Calculations on the IrSi–GaSb(110) interface with r2SCAN with HSE06 band edges (remark: this method failed a lab check: a barrier's change between two contacts on one III–V crystal; this method failed a lab check: a barrier's change between two nitrides or other such compounds on Si or Ge) yield a Schottky barrier height for electrons of 0.216 eV and a Schottky barrier height for holes of 0.322 eV.
With r2SCAN+rVV10 with HSE06 band edges, we obtain for C2/m SrBi2O4(100) on R-3c NdAlO3(11-20) (remark: 4f levels left out) a hole barrier from SrBi$_2$O$_4$ into NdAlO$_3$ of 1.53 eV and an electron barrier from NdAlO$_3$ into SrBi$_2$O$_4$ of -0.615 eV.